{"formula": "Sb3Se4", "sg": "R-3m", "xc": "HSE12s", "calculated VBM–CBM gap [eV]": 0.00}
{"formula": "orthorhombic Si₂Se", "sg": "Cmcm", "case": "ultrathin sheet, number of layers: 1", "xc": "r2SCAN meta-GGA", "remark": "doubtful: it includes the strain energy of another functional's geometry", "formation energy per atom [eV atom⁻¹]": -0.19}